{"compound": "tetragonal Mo2RuCo", "space_group": "P4/mmm", "method": "MACE-MPA-0 (machine-learned potential)", "remark": "without LO-TO splitting", "ω_max(Γ) [cm-1]": 184}
{"compound": "Bi2OSBr2", "space_group": "P-4m2", "method": "PBE+D3(BJ)", "remark": "without LO-TO splitting", "ω_max(Γ) [cm-1]": 346}